Computed values

crystal; symmetry; functional; result
Cr2NbC2; R-3m; MACE-MPA-0 (machine-learned potential); "GH 101.7 GPa; E_VRH 267.4 GPa; C11 431.5 GPa; C12 123.0 GPa; C13 160.6 GPa; C33 414.3 GPa"
AuBa2As; R3m; DFT (PBEsol); "GH 13.04 GPa; E_VRH 33.79 GPa; structural energy difference relative to the Fm-3m form 109.9 meV atom⁻¹; ν_VRH 0.296; polycrystalline longitudinal sound velocity 2.673 km s⁻¹"
AlGaSe3; Cc; SevenNet-0 (machine-learned potential); "GH 16.09 GPa; E_VRH 39.44 GPa; frequency of the highest optical mode at Γ in the computed cell 362.6 1/cm; ν_VRH 0.226; polycrystalline longitudinal sound velocity 3.270 km s⁻¹; polycrystalline shear wave velocity 1.946 km s⁻¹"
Ag5Zr; P-62m; PET-OMAD-S (machine-learned potential); "GH 42.64 GPa; E_VRH 114.3 GPa; C11 194.2 GPa; C12 97.62 GPa; C13 73.97 GPa; C33 198.2 GPa"
Zn3MgGe2O8; R-3m; SevenNet-l3i5 (machine-learned potential); "GH 67.57 GPa; E_VRH 178.2 GPa; frequency of the highest optical mode at Γ in the computed cell 693.5 1/cm; mixing enthalpy with respect to Fd-3m Mg2GeO4 and Fd-3m Zn2GeO4 -1.081 meV atom⁻¹; ν_VRH 0.319; polycrystalline longitudinal sound velocity 6.817 km s⁻¹"
Ga3Y4Mg; P4/mmm; PET-OMat-S (machine-learned potential); "GH 23.75 GPa; E_VRH 62.52 GPa; C11 110.8 GPa; C12 7.75 GPa; C13 52.48 GPa; C33 63.63 GPa"
AuRu2Y3; P4/mmm; PET-OMat-S (machine-learned potential); "GH 37.06 GPa; E_VRH 98.74 GPa; C11 175.0 GPa; C12 66.22 GPa; C13 63.57 GPa; C33 149.1 GPa"
InAl2Ca2; Immm; PET-MAD-S 1.6 (machine-learned potential); "GH 23.46 GPa; E_VRH 59.57 GPa; ν_VRH 0.270; polycrystalline longitudinal sound velocity 4.833 km s⁻¹; polycrystalline shear wave velocity 2.715 km s⁻¹; θD from elastic constants 303.7 K"